Within r²SCAN, the rhombohedral AlIrY2H12(01-15) surface (R3m) (remark: may be polar) is found to have a surface energy of 0.69 J/m².
The (010) surface of Si2Te3 (Cm) was studied in r²SCAN, where its surface energy equals 0.38 J/m².
Within r²SCAN+rVV10, the (21-30) surface of LiBeSb (P63mc) is found to have a surface energy of 0.89 J/m².
Within r²SCAN, the hexagonal ordered Ge0.125Si0.875C(20-23) surface (P63mc) (remark: may be polar) is found to have a surface energy of 3.44 J/m².